Simulation summary

With PET-MAD-S 1.6 (machine-learned potential), we obtain for the (110) surface of ScAgCuIn (F-43m) (13.8 Å film) a surface formation energy of 1.2 J m⁻².
With HSE06, we obtain for a neutral Al-site vacancy (V_Al) in PdNi₃Ga₃Al intermetallic (R3) (32 atoms/cell) a density of states within about 0.4 eV of the Fermi energy of 0.346 states/eV per atom.
With r²SCAN+rVV10, we obtain for P replacing Ge (P_Ge) (next to 1 Ge, 1 Si and 2 Sn) in ordered Sn₀.₄Si₀.₂Ge₀.₄ (Cm) (25% P substitution) a density of states within about 0.4 eV of the Fermi energy of 0.240 states/eV per atom.
With r²SCAN+D3(BJ)-ATM+SOC, we obtain for the V₄GeSiN₂ (112̄0) surface (P6̄m2) (film thickness 4.4 Å) a WF of 4.0 eV.
With HSE12, we obtain for Mo replacing Ti (Mo_Ti) in MoSi2-type Ti₂Pd (substituted fraction x = 1/18) (remark: doubtful: it relaxed to a cell whose proportions differ from the given one's by over 8%) a density of states within about 0.4 eV of the Fermi energy of 0.436 states/eV per atom.
With HSE06, we obtain for the (100) facet of Ti₅ZnGa₂ intermetallic (I4/mmm) (film thickness 6.0 Å) a computed energy band gap of 0.0 eV.
With PET-OMat-S (machine-learned potential), we obtain for PuZnGa intermetallic (Imma) a cell volume per atom of 19 Å3/atom.
Calculations on Mn₂IrAl intermetallic (F4̄3m) with SCAN+rVV10 yield a density of states within about 0.2 eV of the Fermi energy of 0.245 states/eV per atom, an average v_F of 5.993 10⁵ m/s, a spin polarization near the Fermi level of 60.75 % and a largest local magnetic moment (spin contribution) of 3.914 Bohr magnetons.